Computed values

[PBE0-D3(BJ)/SMD//B3LYP-D4] Si–O bond cleavage in SiF3-OSi(OH)3 (a cluster model of SiO2) by HF in aqueous solution, no additional explicit waters, 1 M etchant, associative pathway (remark: this method missed its lab check): maximum Gibbs energy rise from the reactants or any minimum to a later transition state at 25 °C = 101.2 kJ mol⁻¹, lg(k/s⁻¹) per bond from Eyring theory at 25 °C and c(etchant) = 1 mol/L = -4.9